Simulation summary

We ran rev-vdW-DF2//r²SCAN+rVV10 on the reaction Cl* + H* → HCl(g) (recombinative desorption) with one atom from each of two neighbouring top atoms that aren't dimerised (SiH-Cl and SiH-H) on Si(001)-2×1:H (otherwise fully H-covered) at +3.0% in-plane strain (2.51 nm² simulation cell) (remark: r2SCAN+rVV10 missed its lab check on barriers; a lower path may exist) and found that its activation energy barrier (E<sub>a</sub>) is 2.01 eV and its E<sub>a</sub>,rev (from adsorbed products) is 1.18 eV.
We ran ωB97M-V//r²SCAN+rVV10 on the reaction O-TaCl4* + BH3 → O-TaHCl3* + BH2Cl (ligand swap with a co-reactant; following O-H* + TaCl5 → O-TaCl4* + HCl; the grafted Ta is bonded to one O and one OH of the surface) on α-cristobalite SiO<sub>2</sub>(101) surface with a single-silanol density of 4.9 nm⁻² (1.63 nm² simulation cell) (remark: not checked against measurements; the saddle may be that of another motion) and found that its activation barrier relative to the adsorbed state is 0.98 eV, its apparent activation energy (TS relative to the separated reactants) is 0.20 eV, its E<sub>a</sub>,rev (from adsorbed products) is 0.40 eV and its effective energy barrier including the desorption step (largest climb from any state to any later state) is 1.27 eV.